Calculated properties

We ran harmonic transition-state theory on r2SCAN+rVV10//rev-vdW-DF2 on the reaction Cu(dmap)2* → Cu(CH3N(CH3)CH2CH(CH2)O)(dmap)* + H* on Al-terminated θ-CuAl2(001) (dmap: 1-dimethylamino-2-propoxide) (remark: the same calculation in rev-vdW-DF2 missed its lab check on barriers; a bond is so stretched that an adsorbate may be little more than its pieces) and found that its lg(k_rev/s⁻¹) at 300 °C, site-normalised, unit coverages is 3.2.

When the reaction cyclo[CH(SiH3)CHCHCHCH]* → cyclo[CH(SiH2)CHCHCHCH]* + H* on Si/Ti-terminated C54-TiSi2(131) (axes a < b < c) is calculated with harmonic transition-state theory on r2SCAN+rVV10//rev-vdW-DF2 (remark: the same calculation in rev-vdW-DF2 missed its lab check on barriers; an adsorbate has partly split), the lg(k_rev/s⁻¹) at 300 °C, site-normalised, unit coverages is 11.5.

When the reaction CCN* → CN* + C* on Co/Si-terminated CoSi(100) is calculated with harmonic transition-state theory on rev-vdW-DF2 (remark: this method missed its lab check on barriers; the surface itself rearranges), the lg(k_rev/s⁻¹) at 300 °C, site-normalised, unit coverages is 4.4.

We ran harmonic transition-state theory on rev-vdW-DF2 on decomposition of adsorbed SiH3SiH2 to adsorbed SiH3 and adsorbed SiH2 on the Ru(10-15) surface (remark: this method missed its lab check on barriers; a lower path, on which other bonds change too, may exist) and found that its lg(k_rev/s⁻¹) at 300 °C, site-normalised, unit coverages is 4.3.

We ran harmonic transition-state theory on RPBE//rev-vdW-DF2 on the reaction Ni(Me-amd)* → Ni* + Me-amd* on Al/Ni-terminated NiAl(110) precovered with 4.3 CN per nm² (0.94 nm² cell, Me-amd: N,N'-dimethylacetamidinate) (remark: the layer rearranges into a higher form than its reference, and a lower one may exist; the saddle has no imaginary mode on a rigid slab; the search may have missed a lower arrangement of the layer) and found that its lg(k_rev/s⁻¹) at 300 °C, site-normalised, unit coverages is 5.5.

We ran harmonic transition-state theory on rev-vdW-DF2 on decomposition of adsorbed Al(CH3)2I to adsorbed Al(CH3)I and adsorbed CH3 on the Mo(110) surface (remark: this method missed its lab check on barriers; an adsorbate has partly split; a pose with a barely broken bond is lower; no saddle was found on the path; a reactant or product has no intact minimum; further bonds break past the saddle) and found that its lg(k_rev/s⁻¹) at 300 °C, site-normalised, unit coverages is -9.1.

When the reaction NH3* + O* → NH2* + OH* on Al-terminated γ-TiAl(110) is calculated with harmonic transition-state theory on optB88-vdW//rev-vdW-DF2 (remark: the same calculation in rev-vdW-DF2 missed its lab check on barriers; the surface itself rearranges), the lg(k_rev/s⁻¹) at 300 °C, site-normalised, unit coverages is 8.6.

When the reaction Si3H8* → SiH3SiHSiH3* + H* on Ru/Si-terminated CsCl-type RuSi(110) precovered with 1.2 dmbd per nm² (1.7 nm² cell, dmbd: 2,3-dimethylbutadiene) is calculated with harmonic transition-state theory on optB88-vdW//rev-vdW-DF2 (remark: the same calculation in rev-vdW-DF2 missed its lab check on clean surfaces' barriers; a bond is so stretched that an adsorbate may be little more than its pieces; an adsorbed state may be short-lived; the surface itself rearranges), the lg(k_rev/s⁻¹) at 300 °C, site-normalised, unit coverages is 11.4.